DFT results

crystal, symmetry, system, method, remark, result
In6Ga, C2/m, "Mg substituting for In (next to 2 Ga and 10 In), 1 in 24", DFT-HSE06, -, DOS near EF (about ±0.4 eV) 0.354 states/eV per atom
Nb8Ni, I4/mmm, -, HISS, -, computed bandgap energy 0.00 eV
Hf3Zr2S9Se, P3m1, "neutral Zr vacancy (site 2 of 2), 45-atom cell, from the pure elements", SevenNet-l3i5 (machine-learned potential), doubtful: it includes the strain energy of another functional's geometry, formation energy 6.58 eV
Ti₅Ru₄Al(1 1 0), "P4/mmm, #123", 8.7 Å slab, HSEsol, -, computed bandgap energy 0.00 eV
Ir₇Co, "Fm3̄m, #225", "Cu_Co, site fraction 1/4", DFT-r2SCAN, doubtful, total spin magnetic moment of the cell 11.72 μ_B
WPtCu(1 0 0), "P4/nmm, #129", 5.5 Å slab, vdW-DF, doubtful: it includes the strain energy of another functional's geometry, specific surface energy 2.05 J/m2
MoPd₂Ge₃, "Pmc2₁, #26", "neutral Pd_Ge (next to 2 Ge, 1 Mo and 5 Pd), 24-atom simulation cell", DFT-PBEsol, -, DOS near EF (about ±0.4 eV) 0.406 states/eV per atom
YRh2Ga2, -, "(100) film, about 8 Å thick (on the ordered crystal's own axes), with Zn for the outermost Ga", DFT-HSE06, -, WF 4.06 eV
Pb₄SnSTe₄(0 1 0), "Cm, #8", 4.6 Å slab, DFT-HSE06, -, electron affinity χ 3.36 eV
Pt₂PdIn₄(101̄1), "R3̄m, #166", 10.8 Å slab, PET-OMAD-S (machine-learned potential), -, specific surface energy 0.84 J/m2
TaS₅, "P2₁/m, #11", "nanosheet, 1L nanosheet", r2SCAN+D3(BJ), -, enthalpy of formation -0.57 eV/atom
SrPt₂Ge(101̄0), "P6₃/mmc, #194", 7.5 Å slab, DFT-r2SCAN, -, WF 3.58 eV